We ran DFT-r2SCAN on rhombohedral NaSn4As3 (R-3m, rhombohedral) and found that its density is 5.73 g/cm³, its energy above competing phases is 49 meV/atom, its cohesive energy is 3.01 eV/atom and its states at Fermi level is 0.26 per eV per atom.